DFT results

1T-PtSe2 (P-3m1, trigonal), +2.4% biaxial strain in the (0001) plane, other dimensions held
functional: r²SCAN
mean density of states in a window of roughly ±0.2 eV centred on EF: 0.208 states/eV per atom

VOCl (Pmmn, orthorhombic)
functional: LAK
largest atomic spin magnetic moment: 1.865 Bohr magnetons
experiment: ordered moment 1.48 μB (orthorhombic, for V, 4 K)

Li3Co2NiO6 (C2/m, monoclinic), +1.6% biaxial strain in the (001) plane, other dimensions held
functional: r²SCAN
largest atomic spin magnetic moment: 1.039 Bohr magnetons

AlGaPAs (Fmm2)
functional: PET-OMat-S (machine-learned potential)
energy relative to the P-4m2 ordering: -0.038 meV/atom

10H-ZnS (P63mc, hexagonal), +0.5% biaxial strain in the (0001) plane
functional: GGA-PBEsol
orientationally averaged effective hole mass (harmonic average): 0.388 m0
experiment: unstrained ZnS (phase not stated): hole mass 0.59 m_e

Ti2CN (Pmm2, orthorhombic)
functional: GGA-PBEsol
calculated energy gap: 0.0 eV

1T-PdSe2 (P-3m1, trigonal), at 3 GPa
functional: rSCAN
mean density of states in a window of roughly ±0.2 eV centred on EF: 0.386 states/eV per atom
⟨vF⟩: 5.764 10⁵ m/s

Ti2Ni2InP (R3m), on the lattice of Ti2Ni2AlP
functional: PET-OMat-S+D3(BJ) (machine-learned potential)
K0: 198 GPa

TiSiO4 (P-6m2, hexagonal)
functional: r²SCAN
enthalpy of formation: -3.1 eV atom⁻¹

PdS2 (P63/mmc, hexagonal)
functional: GGA-PBE
remark: doubtful
mean density of states in a window of roughly ±0.2 eV centred on EF: 0.304 states/eV per atom

In3AlSb4 (Cm, monoclinic), Cm order with 38% unlike pairs
functional: r²SCAN
relative energy taking the Cm atomic ordering with 42% unlike-species pairs as zero: 0.081 meV/atom

Fe4Mn3SnO12 (C2/m, monoclinic)
functional: PBE+U
enthalpy of formation: -1.7 eV atom⁻¹

LiAgNb2O6 (R3, rhombohedral), +2.4% biaxial strain in the (0001) plane
functional: HSE06@PBE
calculated energy gap: 4.5 eV

Rb2S3 (Cmc21, orthorhombic)
functional: rSCAN
calculated energy gap: 1.5 eV

NiAg (R-3m, rhombohedral), +1.5% uniaxial strain along [0001]
functional: GGA-PBEsol
min. optical phonon freq. at Γ (imag. as negative): 108.1 cm^-1

Hf2TiMoO8 (P2, monoclinic)
functional: GGA-PBEsol
cell volume per atom: 13 Å³/atom

Zr4CN3 (Pmmm, orthorhombic)
functional: MACE-MPA-0 (machine-learned potential)
enthalpy of formation: -1.6 eV atom⁻¹

CsCu2Cl3 (Cmcm, orthorhombic)
functional: AM05
remark: doubtful: it relaxed to a cell whose proportions differ from the given one's by over 8%
orientationally averaged effective hole mass (harmonic average): 3.436 m0

PbSnCl4, sheet, +2% uniaxial strain along a shortest lattice vector
functional: GGA-PBE
lattice constant a: 4.425 Å
lattice constant b: 7.470 Å
mean distance to the closest neighbouring atom: 2.901 Å
thickness d from the bottommost to the topmost atom: 2.957 Å
shortest Sn–X distance (X in the first shell): 2.885 Å
longest Sn–X distance (X = first-shell neighbor): 2.910 Å

CuO (Cmce), -2.4% biaxial strain in the (001) plane
functional: r2SCAN+rVV10
lattice constant a: 3.813 Å
lattice constant b: 5.072 Å
cell length c: 7.993 Å
density ρ: 6.836 g/cm^3
mean distance to the closest neighbouring atom: 1.916 Å
shortest O–X distance (X in the first shell): 1.916 Å
experiment: unstrained CuO (C2/c): density 6.45 g/cm³ (298 K)

HfZr5N6 (Cm), -0.8% biaxial strain in the (001) plane
functional: GGA-PBEsol
mean density of states in a window of roughly ±0.4 eV centred on EF: 0.253 states/eV per atom
strain energy Es: 2.609 meV/atom
avg. in-plane stress (+ = tension): -4.379 GPa

YInAlN3 (P-3m1), P-3m1 order with 33% unlike pairs
functional: r²SCAN
cell volume per atom: 12 Å³/atom

CoNiSi4 (R-3m), +0.75% uniaxial strain along [11-20]
functional: optB88-vdW
total DOS at the Fermi energy: 0.201 states/eV per atom

Pb4PtO6 (R-3c, rhombohedral)
functional: r²SCAN
remark: doubtful: it includes the strain energy of another functional's geometry
enthalpy of formation: -1.1 eV atom⁻¹